HSE06 gives triclinic PbMo4Re2Se2S6 in P-1 a calculated electronic band gap of 1.54 eV.
HSE06 gives tetragonal LiAuGa2Te4 in I-4 a calculated electronic band gap of 1.50 eV.
r2SCAN predicts that GaGeCN in R3m has a density ρ of 6.00 g cm⁻³, a decomposition energy (negative if stable) of 213 meV/atom and a cohesive energy (E_coh) of 4.89 eV atom⁻¹.
r2SCAN predicts that Sc2RuSi in Fm-3m has an E_f of -0.62 eV atom⁻¹.
r2SCAN predicts that monoclinic BeB2O4 in P21/c has an electronic part of the relative permittivity at the r²SCAN level of 2.93.
Boltzmann equation in r2SCAN predicts that Tl2GaTi(AsO4)3 in P213 has an off-diagonal share of κ_lat at room temperature with the r2SCAN meta-GGA of 70 %, a ratio of maximum to minimum directional lattice thermal conductivity at room temperature from the Boltzmann transport equation with the r2SCAN functional of 1.00, a worst-direction phonon thermal conductivity k_ph at room temperature (Boltzmann transport, r2SCAN) of 1.15 W m-1 K-1, a r2SCAN average phonon linewidth-to-frequency ratio at room temperature of 5.2 % and a κ_l,avg (300 K, phonon BTE, r2SCAN) of 1.15 W m-1 K-1.
r2SCAN+rVV10 gives orthorhombic ordered YSn0.5Si0.5Te3 in Cmc21 a cell volume per atom of 34.8 A^3/atom.
DD-RSH-CAM predicts that monoclinic BeAl4S7 in C2 has a calculated electronic band gap of 4.46 eV.
r2SCAN predicts that K3PtIn in P-6m2 has a bulk elastic modulus of 11 GPa.
HSE06 gives rhombohedral ZnAl4P4S in R3m a cell volume per atom of 20.4 A^3/atom.
r2SCAN predicts that Sc2Ti3N4 in Immm (spin-orbit: if heavy) has a phonon-limited resistivity at room temperature along the most conductive direction (r2SCAN, with any spin-orbit correction) of 28.99 μΩ cm, a r2SCAN electrical resistivity anisotropy ratio (max/min, including any SOC correction) of 2.75, a Ziman resistivity ρ_e-ph at T = 77 K of 3.44 μΩ cm, a phonon-limited TCR at room temperature (r2SCAN, including any SOC correction) of 0.453 % per K, a τ_Drude (300 K, r2SCAN, SOC-corrected where applicable) of 10.7 fs and a Drude plasma energy at the r2SCAN level, with any correction for the spin-orbit interaction of 3.21 eV.
r2SCAN+rVV10 predicts that the (210) facet of orthorhombic Ag2GaNbO2(AsO4)2 in Pna21 (remark: perhaps lowered by a distortion) has a surface energy of 1.01 J/m².